formula; space group; system; theory; result
trigonal HfTiSSe3; P3m1, No. 156; As_Se (site 6 of 6), 1 in 18; r2SCAN+D3(BJ); density of states within about 0.4 eV of the Fermi energy 0.298 states/eV per atom
trigonal Nb6SnS8; P-3, No. 147; I_S (6-fold site), 1 in 16; DFT (LDA); density of states within about 0.4 eV of the Fermi energy 0.354 states/eV per atom
trigonal Zr5Te6; P-3m1, No. 164; Bi_Zr (site 2 of 4), 1 in 15; DFT-r2SCAN; density of states within about 0.4 eV of the Fermi energy 0.559 states/eV per atom
Cu2Al3; P-3m1; Be substituting for Cu, 1 in 12; DFT-r2SCAN; density of states within about 0.4 eV of the Fermi energy 0.239 states/eV per atom
C49 titanium disilicide; Cmcm, No. 63; Ag_Si (12-fold site), 1 in 20; r2SCAN-L; density of states within about 0.4 eV of the Fermi energy 0.322 states/eV per atom
rhombohedral Ca4Zr3TaN8; R-3m, No. 166; -; r2SCAN+D3(BJ); density of states within about 0.4 eV of the Fermi energy 0.129 states/eV per atom
Y4Au3Zn; P4/mmm; neutral Au-on-Zn antisite, 32-atom cell; DFT (LDA); density of states within about 0.4 eV of the Fermi energy 0.736 states/eV per atom
Hf3Ti3C2N4; P4mm; -; DFT-r2SCAN; density of states within about 0.4 eV of the Fermi energy 0.290 states/eV per atom
SrY3In4; P4/mmm; neutral Sr vacancy, 32-atom cell; DFT-r2SCAN; density of states within about 0.4 eV of the Fermi energy 0.567 states/eV per atom
tetragonal Nb3B2; P4/mbm, No. 127; -; DFT-r2SCAN; density of states within about 0.4 eV of the Fermi energy 0.303 states/eV per atom
tetragonal ScCuGa2; P4/mmm, No. 123; Nb_Sc, 1 in 8; DFT-PBEsol; density of states within about 0.4 eV of the Fermi energy 0.458 states/eV per atom
FeCoNi4S8; I-4m2; -; DFT-r2SCAN; density of states within about 0.4 eV of the Fermi energy 0.493 states/eV per atom
A15 Nb3Ir; -; Pt_Ir, 12.5% Pt; DFT-HSE06; density of states within about 0.4 eV of the Fermi energy 0.544 states/eV per atom
monoclinic La8P4SeS2; C2/m, No. 12; -; rev-vdW-DF2; density of states within about 0.4 eV of the Fermi energy 0.603 states/eV per atom
Ni3In; P63/mmc; Pd substituting for Ni, 1 in 18; MS1; "density of states within about 0.4 eV of the Fermi energy 0.623 states/eV per atom; spin polarization around the Fermi energy -36.76 %; maximum atom-resolved spin moment 0.549 μB"
monoclinic Nb10Mo; C2/m, No. 12; -; DFT-PBEsol; density of states within about 0.4 eV of the Fermi energy 1.276 states/eV per atom